At the binary-encounter-Bethe (BEB) theory on Hartree-Fock orbitals with an ωB97M-V threshold level, gaseous Ni(CO)(PMe3) (name: carbonyl(trimethylphosphine)nickel) (remark: not checked against measurements; its ionization threshold is unsure; Hartree-Fock's electronic state may differ from DFT's) shows a total cross section for ionization by electron impact at 8 eV of 0.226 Å², a total cross section for ionization by electron impact at 10 eV of 0.532 Å², a total cross section for ionization by electron impact at 12 eV of 1.16 Å², a total cross section for ionization by electron impact at 15 eV of 2.40 Å², a total cross section for ionization by electron impact at 20 eV of 5.80 Å² and a total cross section for ionization by electron impact at 30 eV of 11.5 Å².